DFT results

Calculations on a near-interface V_O–H defect in the m-HfO2(001)/a-SiO2 stack (2.5 Å into the monoclinic HfO2 from interface 1) with DFT (r2SCAN) (remark: one site in one model; a metastable level in HSE06; a nearby site is lower; a lower state of another sort isn't counted; the same calculation in HSE06 missed its lab check) yield a defect level (+1/0) measured from the valence band edge of monoclinic HfO2 of 3.88 eV.